Ruddlesden-Popper Ba3Hf2O7 ((001) film at 0% biaxial strain, space group I4/mmm, the ideal Ruddlesden-Popper cell's axes a ≤ b) was studied in DFT-LDA (remark: the same calculation in r2SCAN+rVV10 missed its lab check; r2SCAN+rVV10 missed a lab check of how strain shifts anatase's soft mode), where its soft-mode share of the a-axis lattice permittivity equals 0.51 and its Δε_soft/ε_ion along b equals 0.51.